Computed values

compound & case & method & remark & result \\
\hline
reaction [Co(H$_2$O)$_6$]³⁺ + C$_2$H$_8$N$_2$ ⇌ [Co(C$_2$H$_8$N$_2$)(H$_2$O)$_4$]³⁺ + 2 H$_2$O in aqueous solution & ligand, in any protonation state: ethylenediamine & DLPNO-CCSD(T)/CBS//B3LYP-D4 plus ωB97M-V/SMD solvation with no outer waters & the same calculation in ωB97M-V/SMD missed its lab check; the method's mean absolute error on like measurements is 9.5 log units & decadic logarithm of the complexation constant at 25 °C 32.2 \\
substitution equilibrium [SnCl(H$_2$O)$_5$]³⁺ + Cl⁻ ⇄ [SnCl$_2$(H$_2$O)$_4$]²⁺ + H$_2$O in aqueous medium & - & r²SCAN-D4/SMD//B3LYP-D4 with no outer waters & the same calculation in ωB97M-V/SMD missed its lab check; the method's mean absolute error on like measurements is 8.8 log units & decadic logarithm of the complexation constant at 25 °C 19.2 \\
[Zn(H$_2$O)$_6$]²⁺ + C$_4$H$_5$NO$_4$²⁻ = [Zn(C$_4$H$_5$NO$_4$)(H$_2$O)$_3$] + 3 H$_2$O (aqueous) & ligand, in any protonation state: iminodiacetate & ωB97M-V/SMD//B3LYP-D4 with no outer waters & this method missed its lab check; the method's mean absolute error on like measurements is 8.1 log units & decadic logarithm of the complexation constant at 25 °C 19.7; standard-state reaction Gibbs free energy (25 °C) -112.4 kJ mol⁻¹ \\
[GeF$_4$(H$_2$O)$_2$] + F⁻ = [GeF$_5$(H$_2$O)]⁻ + H$_2$O in water & - & ωB97M-V/SMD//B3LYP-D4 with 12 explicit outer waters plus a DLPNO-CCSD(T) correction found without them & the same calculation in ωB97M-V/SMD missed its lab check; the method's mean absolute error on like measurements is 2.3 log units & decadic logarithm of the complexation constant at 25 °C 2.0 \\
reaction of [Zn(H$_2$O)$_6$]²⁺ with C$_5$H$_8$NO$_2$⁻ in water to give [Zn(C$_5$H$_8$NO$_2$)(H$_2$O)$_4$]⁺ and 2 H$_2$O & ligand, in any protonation state: L-prolinate & ωB97M-V/C-PCM//B3LYP-D4 with no outer waters & the same calculation in ωB97M-V/SMD missed its lab check & decadic logarithm of the complexation constant at 25 °C 17.0 \\
reaction of [In(H$_2$O)$_6$]³⁺ with NCS⁻ in water to give [In(NCS)(H$_2$O)$_5$]²⁺ and H$_2$O & ligand, in any protonation state: thiocyanate & ωB97M-V/SMD//B3LYP-D4 with 12 explicit outer waters plus a DLPNO-CCSD(T) correction found without them & the same calculation in ωB97M-V/SMD missed its lab check; the method's mean absolute error on like measurements is 2.3 log units & decadic logarithm of the complexation constant at 25 °C 3.5 \\
[Ni(H$_2$O)$_6$]²⁺ + C$_5$H$_7$NO$_4$²⁻ = [Ni(C$_5$H$_7$NO$_4$)(H$_2$O)$_3$] + 3 H$_2$O (aqueous) & ligand, in any protonation state: L-glutamate & ωB97M-V/SMD//B3LYP-D4 with 12 explicit outer waters & this method missed its lab check; the method's mean absolute error on like measurements is 1.8 log units & decadic logarithm of the complexation constant at 25 °C 9.5; standard-state reaction Gibbs free energy (25 °C) -54.4 kJ mol⁻¹ \\
reaction of [Ru(H$_2$O)$_6$]³⁺ with CH$_3$S⁻ in water to give [Ru(CH$_3$S)(H$_2$O)$_5$]²⁺ and H$_2$O & ligand, in any protonation state: methanethiolate & ωB97M-V/SMD//B3LYP-D4 with 12 explicit outer waters & this method missed its lab check; the method's mean absolute error on like measurements is 1.8 log units; a structure keeps a stray imaginary mode & decadic logarithm of the complexation constant at 25 °C 16.2; standard-state reaction Gibbs free energy (25 °C) -92.7 kJ mol⁻¹ \\
the aqueous equilibrium [Fe(H2O)6]³⁺ + C2H6O7P2²⁻ ⇌ [Fe(C2H6O7P2)(H2O)5]⁺ + H2O & ligand, in any protonation state: 1-hydroxyethane-1,1-diphosphonate & PBE0-D3(BJ)/SMD//B3LYP-D4 with 12 explicit outer waters & the same calculation in ωB97M-V/SMD missed its lab check; the method's mean absolute error on like measurements is 2.2 log units & decadic logarithm of the complexation constant at 25 °C 9.5 \\
[Ag(H$_2$O)$_4$]⁺(aq) + C$_3$H$_4$N$_2$(aq) ⇌ [Ag(C$_3$H$_4$N$_2$)(H$_2$O)$_2$]⁺(aq) + 2 H$_2$O & ligand, in any protonation state: imidazole & PBE0-D3(BJ)/SMD//B3LYP-D4 with 12 explicit outer waters & the same calculation in ωB97M-V/SMD missed its lab check; the method's mean absolute error on like measurements is 2.2 log units & decadic logarithm of the complexation constant at 25 °C 3.4 \\
[Cd(H$_2$O)$_7$]²⁺ + NH$_2$OH = [Cd(NH$_2$OH)(H$_2$O)$_5$]²⁺ + 2 H$_2$O (aqueous) & ligand, in any protonation state: hydroxylamine & PBE0-D3(BJ)/SMD//B3LYP-D4 with 12 explicit outer waters & the same calculation in ωB97M-V/SMD missed its lab check; the method's mean absolute error on like measurements is 2.2 log units & decadic logarithm of the complexation constant at 25 °C 4.9 \\
binding of the CH$_3$O$_3$S⁻ anion to [Zn(H$_2$O)$_6$]²⁺ yielding [Zn(CH$_3$O$_3$S)(H$_2$O)$_5$]⁺ + H$_2$O in water & ligand, in any protonation state: methanesulfonate & r²SCAN-D4/SMD//B3LYP-D4 with no outer waters & the same calculation in ωB97M-V/SMD missed its lab check; the method's mean absolute error on like measurements is 8.8 log units & decadic logarithm of the complexation constant at 25 °C 1.9 \\